Simulation summary

gaseous SiCl3(OSiMe3), name: trichloro(trimethylsiloxy)silane / G0W0@ωB97X-D3(BJ)//ωB97X-D3(BJ) / negative of the energy of occupied level 7 relative to vacuum, counted from the highest, degenerate levels grouped: 14.3 eV / negative of the energy of occupied level 8 relative to vacuum, counted from the highest, degenerate levels grouped: 14.7 eV / negative of the energy of occupied level 9 relative to vacuum, counted from the highest, degenerate levels grouped: 15.1 eV / negative of the energy of occupied level 10 relative to vacuum, counted from the highest, degenerate levels grouped: 15.3 eV / negative of the energy of occupied level 11 relative to vacuum, counted from the highest, degenerate levels grouped: 16.7 eV / negative of the energy of occupied level 12 relative to vacuum, counted from the highest, degenerate levels grouped: 18.9 eV